Simulation summary

crystal  system  functional  mean length of its F-Al bonds to the surface before the kick [angstrom]  q_Bader of the kicked F (before the kick) [e]  mean partial charge from Bader analysis on the aluminum attached to it before momentum transfer [e]
fluorinated α-Al2O3 (0001) surface bearing 15.3 bridging F atoms/nm²  recoil ejection of F from the surface, kick 50° from the outward normal at a random open azimuth to the outermost F, which has 2 F-Al bonds to the surface, 1.37 nm² cell at 0 K  r²SCAN  1.80  -0.86  2.52